DFT results

At the PBEsol on HSE06 geometries level, a Si vacancy with added 4 H (charge 0; 3.2 Å into the 4H-SiC from the interface at the Si face (0001) of 4H-SiC; nearest its centre are H at 1.0 Å, H at 1.0 Å and H at 1.0 Å) in a stack of SiO2 on 4H-SiC(0001) and (000-1) (remark: atoms' shifts narrowly missed their lab check; one small model of the interface) shows an initial-state C 1s binding-energy shift caused by the defect (one atom 2.0 Å from the defect's centre) of -0.22 eV, an initial-state C 1s binding-energy shift caused by the defect (mean over 2 atoms 2.1 Å from the defect's centre) of -0.25 eV, an initial-state C 1s binding-energy shift caused by the defect (one atom 2.2 Å from the defect's centre) of -0.21 eV, an initial-state Si 2p binding-energy shift caused by the defect (mean over 5 atoms 3.1 Å from the defect's centre, the lower in value of 2 sorts there) of -0.09 eV, an initial-state Si 2p binding-energy shift caused by the defect (mean over 2 atoms 3.1 Å from the defect's centre, the higher in value of 2 sorts there) of -0.04 eV and an initial-state Si 2p binding-energy shift caused by the defect (mean over 3 atoms 3.2 Å from the defect's centre, the lower in value of 2 sorts there) of -0.09 eV.